Simulation summary

SiBiTe3, sheet by DFT-PBEsol → electron affinity (EA) 3.90 eV